r2SCAN on HSE06 geometries run on HfZrO4 (Pc), Ta on Hf's site next to Y on Zr's site, polar orthorhombic phase, Hf and Zr in alternate (001) planes, charge +1, spin 1/2, about C1 symmetry, nucleus: Zr with 7 O at 1.98 to 2.32 Å, 3.1 Å from the atom with the most spin (remark: a lower, rearranged state exists; the isotropic part lacks core polarization; in a test radical the isotropic part was over 25% off the all-electron value) finished: ⁹¹Zr anisotropic hyperfine coupling constant b (A∥ = a + 2b) = -0.42 MHz
TASK on r2SCAN geometries run on AlP (F-43m) with Sn on 1.56% of the Al sites (3.8×10²⁰ cm⁻³), periodic array of neutral dopants, at the undoped r2SCAN lattice, no spin-orbit coupling (remark: not checked against measurements) finished: penetration of the Fermi level into the conduction band of the impurity-free host with as many electrons in a uniform positive background = 0.247 eV
PBEsol ΔSCF on r2SCAN geometries run on C-type Sc2O3, F_O–v_O pair, charge -3, atom: Sc with 4 O at 2.06 to 2.19 Å and 1 F at 2.53 Å, 2.0 Å from the defect (remark: such values missed their lab check, which had only other elements; less sure, as charge may have moved towards the hole) finished: Sc 2p core-level shift relative to the same site in the perfect crystal = -2.87 eV, Sc 2p XPS chemical shift vs. the mean of all scandium sites in the defect-free crystal = -2.90 eV
r2SCAN+rVV10 run on rocksalt-structured AlN with 12.5% of its cation sites taken by Ca and 12.5% by Sn, stress-free, one quasi-random Al36Ca6Sn6N48 cell finished: effective coordination number of nitrogen = 5.4, average bond length of N = 2.081 angstrom
r2SCAN+rVV10 run on Fe_Hf point defect in suspended monolayer 1T-HfSe2 (remark: a shallow level, mostly set by the cell's size; depends on the cell's size; such values missed their lab check) finished: (0/-) acceptor level above the valence band = 0.19 eV, (0/-) acceptor level below the conduction band = 0.76 eV, Fermi-level position of the 0/-1 charge-state transition, with the vacuum level as zero = -5.71 eV
r2SCAN ΔSCF on r2SCAN+rVV10 geometries run on H-covered Si(100)-p(2×1) with all dimers doubly occupied (one H per dimer Si), surface Si atom (bonded to 3 Si, and to Ni of the adsorbate; 1.3 Å below the adsorbate-free surface's top heavy atom; one of 2 alike) beside the adsorbed product of the step Si-H* + NiCp2 → Si-Ni(C5H5)* + CpH, coverage 0.85 per nm² (remark: its lab check passed, but had no case like this; the product may have lower forms) finished: Si 2p3/2 BE (vs. E_vac of the adsorbate-free surface, one-point calibration to experiment) = 103.87 eV, Si 2p3/2 core-level shift with respect to the substrate line = 0.02 eV, initial-state component of the Si 2p3/2 binding energy shift with respect to the substrate line = 0.05 eV, final-state contribution to the Si 2p3/2 core-level shift relative to the substrate peak = -0.03 eV
binary-encounter-Bethe (BEB) theory on G0W0 levels//ωB97X-D3(BJ) run on gaseous Zr(OiPr)3, name: triisopropoxozirconium (remark: not checked against measurements) finished: total electron ionization cross section at 8 eV = 0.538 Å², total electron ionization cross section at 10 eV = 1.01 Å², total electron ionization cross section at 12 eV = 2.33 Å², total electron ionization cross section at 15 eV = 5.86 Å², total electron ionization cross section at 20 eV = 14.0 Å², total electron ionization cross section at 30 eV = 25.6 Å²
ωB97M-V/SMD//B3LYP-D4 run on H3PO4-aided water scission of the Si-O bond in SiH3-OH, in the aqueous phase, 3 further explicit waters, etchant at 1 mol/L, associative path (remark: this method missed its lab check) finished: electronic energy of the entrance-channel complex relative to the separated-reactant asymptote = -33.0 kJ mol⁻¹, electronic energy of TS1 (Si–O bond formation and H transfer) relative to the separated reactants = 4.2 kJ mol⁻¹, ΔE_el(separated reactants → intermediate adduct) = 1.3 kJ mol⁻¹, electronic energy of the second transition state (Si–O bond breaking with hydrogen transfer) with respect to the isolated reactants = 3.1 kJ mol⁻¹, relative electronic energy of the product complex (separated reactants set to zero) = -28.5 kJ mol⁻¹
r2SCAN+rVV10 run on bare rutile TiO2(110), reaction AlMe3 → AlMe2* + Me* (dissociative adsorption), 1.15 nm² cell (remark: sensitive to the slab's thickness) finished: d(Al–O) at the TS (bond formed) = 1.92 angstrom, d(C–Ti) at the TS (bond formed) = 2.39 angstrom, TS bond length of the Al–C bond that is cleaved = 2.08 angstrom, lower bound on the TS imaginary frequency = 67 cm-1
PBEsol on r2SCAN geometries run on Mo3Si (#223), iridium diffusion by exchange with a vacancy, on Mo's site, paired with a vacancy of Mo (remark: the same calculation in r2SCAN missed its lab check; an upper bound) finished: Q at fixed vacancy concentration = 2.15 eV
r2SCAN run on amorphous In-Ga-Zn oxide (In:Ga:Zn = 1:4:1), Ga atom (bonded to 4 O; 3.45 Å from the defect) at an O vacancy holding one H (charge -1; as H on metal; the missing O was bonded to 1 In, 1 Ga and 2 Zn; nearest metals Zn at 1.9 Å, Zn at 2.0 Å, Ga at 2.2 Å, In at 2.2 Å and Ga at 3.4 Å) (remark: such values missed their lab check; a learned potential made the glass; metals trap two of the electrons, and in HSE06 such forms are almost never as stable as charge +1; includes a lasting rearrangement of the glass) finished: NQCC C_Q for Ga-71 = 16.4 MHz, asymmetry η_Q of the quadrupole coupling tensor = 0.71
PBEsol + non-self-consistent spin-orbit coupling on rescaled r2SCAN geometries run on TaSi2 (#180), free-standing (10-10) slab, 0.37 nm thick,, 5 atomic layers, both faces Si-terminated and cut 0.66 Å above the next Si layer, 300 K, current along [0001] (remark: not checked against measurements) finished: conductance per unit width in the ballistic limit (Fermi energy shifted by -0.2 eV) = 2.00 G₀/nm, conductance per unit width in the ballistic limit (Fermi energy shifted by -0.1 eV) = 1.95 G₀/nm, conductance per unit width in the ballistic limit (Fermi energy shifted by +0.1 eV) = 2.01 G₀/nm, conductance per unit width in the ballistic limit (Fermi energy shifted by +0.2 eV) = 1.79 G₀/nm
r2SCAN-D4/SMD//B3LYP-D4 run on aqueous InCl2(H2O)-NHIn(OH)2(H2O) + HF2⁻ reaction (In–N cleavage, InN cluster model), 3 further explicit waters, etchant at 1 mol/L, a path on which the metal first binds the new group (remark: this method missed its lab check; the change with temperature is unreliable; the metal has fewer neighbors than in many solids, so may react far more easily than its film; the metal may hold too few waters; ωB97M-V's barriers on metals are below measured ones; forms with a further bridge, which can be much lower, were left out) finished: log10(k_Eyring/s⁻¹) per bond at 80 °C with 1 mol/L etchant = 3.4
PBEsol (partly with r2SCAN force constants) + T-matrix and Boltzmann transport run on cubic BAs (F-43m), interstitial Ti, charge +1, 3 unpaired electrons, no free-carrier scattering (remark: the same calculation in r2SCAN missed its lab check on dopants that give free carriers; leaves out scattering by the defect's spin or reorientation) finished: defect density required to reduce the lattice thermal conductivity by 10% at 300 K = 3.3e+17 cm⁻³, defect density required to reduce the lattice thermal conductivity by 50% at 300 K = 3.7e+18 cm⁻³
r2SCAN+rVV10 run on TiO2 (anatase, 16 f.u.) with In on 1 of the Ti sites and Cl on 1 of the O sites, lowest arrangement found, stress-free (remark: this method missed its lab check; the rutile cell can't hold a distortion that may lower it; these methods wrongly put other TiO2 phases below rutile) finished: E − E_rutile = 42.3 meV per formula unit
PBEsol run on B diffusion along the symmetrical [1-10] tilt boundary (Σ = 3, (112) boundary plane) in face-centred cubic Rh (remark: the same calculation in r2SCAN missed its lab check) finished: Q = E_f + E_m along [1-10] (E_f = 0 if no defect must form) = 1.18 eV, Q = E_f + E_m along [11-1] (E_f = 0 if no defect must form) = 2.89 eV, activation energy in the easiest direction minus the bulk value = -1.13 eV, activation enthalpy of s·δ·D_gb relative to volume diffusion, lowest-energy direction = -2.38 eV
r2SCAN with a full core hole run on a-In–Ga–Zn–O with cation ratio In:Ga:Zn = 10:1:1, O atom (neighbours In at 2.09 Å (which has 5 O), In at 2.13 Å (5 O), In at 2.22 Å (6 O), In at 2.60 Å (6 O)), defect-free, quenched sample 6, 1 eV broadening, energy scale calibrated to ZnO's measured peak (remark: such values missed their lab check; a learned potential made the glass) finished: O K-edge absorption onset at a cross section of 0.25 Mb = 531.15 eV, O K-edge XAS centroid (528–548 eV) = 537.98 eV, O K-edge XAS peak position (1st of 3 peaks) = 532.3 eV, E_peak (O K-edge XAS, 2nd of 3 peaks) = 535.0 eV, O K-edge XANES peak position (peak 3 of 3) = 538.3 eV
PBEsol run on 2-atom Bi cluster on the Al(111) surface, lowest form found, unreacted with the surface (remark: the same calculation in r2SCAN+rVV10 missed its lab check) finished: average adatom–adatom binding energy per atom of the cluster, isolated-adatom reference (positive = attractive) = -0.07 eV, energy to remove one atom from the cluster as an isolated adatom = -0.14 eV, cluster binding energy per atom with respect to atoms in vacuum (> 0 if bound) = 3.17 eV
HSE06 on r2SCAN+rVV10 geometries run on Hf0.5Zr0.5O2:Sr (Pca2₁, 3.12% cation-site substitution, 1.56% of O sites vacant for charge balance), (111) film at -2% biaxial strain, one quasi-random Zr16Hf15SrO63 cell, lowest unconstrained path found for polarization reversal in 32 formula units finished: calculated band gap E_g (at the transition state) = 5.27 eV
r2SCAN+rVV10 run on Br (one atom) on suspended Stone-Wales-defective graphene (remark: r2SCAN+rVV10 missed the one such barrier measured; bonds of the sheet break open) finished: ΔE from the free atom to the saddle point for through-sheet diffusion = 6.54 eV, permeation transition-state energy relative to ½ Br2 = 7.69 eV, transition-state energy for passing through, relative to an adatom on the pristine sheet = 7.28 eV
optB86b-vdW on r2SCAN geometries run on V2N (#162), point defect Ge_N, the lowest of the inequivalent sites, rich limits set by the pure elements or spontaneous vacancies, ignoring other compounds (remark: not checked against measurements) finished: heat of solution of bulk germanium at the V-rich limit = 3.15 eV, heat of solution of bulk germanium at the N-rich limit = 6.44 eV
HSE06 (partly with r2SCAN force constants) + T-matrix and Boltzmann transport run on monoclinic HfO2 (P21/c), As on O's site, threefold O site, charge +1, As relaxed off the site, like an interstitial beside a vacancy, no free-carrier scattering, 1e20 defects/cm³, averaged over directions (remark: the same calculation in r2SCAN missed its lab check on dopants that give free carriers; the defect's scattering is probably a little low; the host's anharmonic force constants fit less well than usual) finished: κ_ph at 300 K for a 20 nm phonon-boundary scattering length = 4.33 W/(m·K), κ_ph at 300 K for a 100 nm phonon-boundary scattering length = 6.12 W/(m·K), κ_ph at 300 K for a 1000 nm phonon-boundary scattering length = 8.25 W/(m·K)
r2SCAN on HSE06 geometries run on zincite (ZnO), In_Zn–N_O pair, charge +1, spin 1/2, about C1 symmetry, nucleus: O with 4 Zn at 1.96 to 2.05 Å, 3.19 Å from the atom with the most spin finished: ¹⁷O quadrupole coupling constant = -0.82 MHz, Voronoi spin population of the atom = 0.049 electrons
r2SCAN with semicore states run on amorphous Ga2O3, O atom (bonded to 4 Ga at 1.91 to 2.23 Å), defect-free, quenched sample 8 (remark: such values missed their lab check; a learned potential made the glass) finished: nuclear quadrupole coupling constant C_Q of ¹⁷O = 2.24 MHz